Calculations on a (110) slab of Co$_2$PdAl$_3$ (P4/mmm) (slab thickness = 4.0 Å) with DFT (PBEsol) yield a DOS within ~0.2 eV of E$_F$ of 0.839 states/eV per atom, a spin polarization near the Fermi level of -31.20 % and a largest atomic spin magnetic moment of 0.891 μB.